First-principles data

Calculations on the gas-phase dissociative ionization e⁻ + GaH(OMe)2 → GaH(OMe)⁺ + OCH3 + 2 e⁻ with ωB97M-V//ωB97X-D3(BJ) (remark: not checked against measurements) yield a thermodynamic threshold energy at 0 K of 10.86 eV.
With PBE0-D3(BJ)//ωB97X-D3(BJ), we obtain for the gas-phase DEA pathway from In(CF<sub>3</sub>)<sub>2</sub> to the fragment anion CF<sub>3</sub>⁻ and its neutral counterpart In(CF<sub>3</sub>) (remark: not checked against measurements) a thermodynamic threshold energy at 0 K of -0.66 eV.
With ωB97M-V//ωB97X-D3(BJ), we obtain for the Fe⁺ + S + 2e⁻ channel of gas-phase FeS electron ionization (remark: not checked against measurements; a ground state's spin is unsure) a thermodynamic threshold energy at 0 K of 11.09 eV.
Calculations on the GeH⁻ + NH<sub>2</sub> channel of dissociative attachment to GeH(NH<sub>2</sub>) in the gas phase with r2SCAN-D4//ωB97X-D3(BJ) (remark: not checked against measurements) yield a thermodynamic threshold energy at 0 K of 2.31 eV.